Computed values

* second intermediate in the aqueous cleavage of the Zn-O bond of Zn(OH)(H2O)2-OIn(OH)2(H2O) (a cluster model of an oxide of In, Ga, Zn or Sn, such as IGZO or ITO) by H2O2 (keeping its O-O bond), 3 further explicit waters, etchant at 1 mol/L, a path on which the metal first binds the new group; at this point: with the bond whole and a new group other than water on the metal: ωB97M-V/SMD//B3LYP-D4 WBI of the Zn–O bond to the leaving group 0.16, partial charge on the central Zn from IAO population analysis 1.55 e, intrinsic atomic orbital (IAO) charge of the departing oxygen -1.03 e